Computed values

At the r2SCAN+rVV10//rev-vdW-DF2 level, the reaction HCOOH* → COOH* + H* on Ru(0001) precovered with 5.9 CO per nm² (1.02 nm² cell) (remark: the same calculation in rev-vdW-DF2 missed its lab check on clean surfaces' barriers; the barrier may be too high, as the path starts above the reactants' lowest state) shows an intrinsic activation energy of the surface step, from the adsorbed reactant of 0.35 eV, an E<sub>a</sub> of the reverse step, with the products adsorbed apart as the reference of 1.02 eV and a ΔE<sub>TS</sub> relative to the clean surface (gas-phase reference for both) of 0.12 eV.
According to rev-vdW-DF2, CH<sub>3</sub>CH<sub>2</sub>I* → CH<sub>3</sub>CHI* + H* on Mo(110) precovered with 10.7 O/nm² (slab cell with a surface area of 1.12 nm²) (remark: this method missed its lab check on clean surfaces' barriers; the layer has a lower arrangement that the search missed; the layer rearranges into a higher form than its reference, and a lower one may exist; further bonds break past the saddle) has an intrinsic activation energy of the surface step, from the adsorbed reactant of 1.17 eV.
According to r2SCAN+rVV10//rev-vdW-DF2, the surface reaction Rh(CH<sub>2</sub>CHCH<sub>2</sub>)(CO)<sub>2</sub>(ads) → Rh(CO)<sub>2</sub>(ads) + CH<sub>2</sub>CHCH<sub>2</sub>(ads) on Rh(211) at an initial CH<sub>2</sub>CHCH<sub>2</sub> coverage of 1.9 nm⁻² (slab cell with a surface area of 1.07 nm²) (remark: the same calculation in rev-vdW-DF2 missed its lab check on clean surfaces' barriers; the layer rearranges into a higher form than its reference, and a lower one may exist; the slab's lower magnetic state isn't used) has an intrinsic activation energy of the surface step, from the adsorbed reactant of 0.06 eV and an apparent activation barrier, referenced to the gas-phase reactant of -4.02 eV.
At the optB88-vdW//rev-vdW-DF2 level, the formation of N<sub>2</sub>* and O* from N<sub>2</sub>O* on the Ir(111) slab with Cp preadsorbed at a surface density of 1.9 nm⁻² (slab cell with a surface area of 1.61 nm²) (remark: the same calculation in rev-vdW-DF2 missed its lab check on clean surfaces' barriers; the layer rearranges into a lower form than its reference; the layer has a lower arrangement that the search missed; counts from the reactant's rearranged layer; the top may be too high, as its layer is in a higher form than the reactant's) shows an intrinsic activation energy of the surface step, from the adsorbed reactant of 0.09 eV.